Calculated properties

Crystal & Case & Theory & Remark & ¹⁷O NMR quadrupolar coupling parameter C_Q [MHz] \\
\hline
amorphous InGaZnO4 (cooled at 270 K/ps) & O atom (bonded to 1 Ga and 2 Zn; 2.48 Å from the defect) at interstitial H (charge +1; as a hydroxyl; nearest metals Ga at 2.4 Å, In at 2.6 Å, In at 2.8 Å, Zn at 2.9 Å and Ga at 3.1 Å) & LAK on r2SCAN geometries & such values missed their lab check; a learned potential made the glass & 4.28 \\